Simulation summary

[PBE+U] Li4Gd7Zn4Si10 (Cmmm, orthorhombic): formation energy = -0.54 eV/atom
[r²SCAN] CsGeBrI2 (P4/mmm, tetragonal): bulk elastic modulus = 22 GPa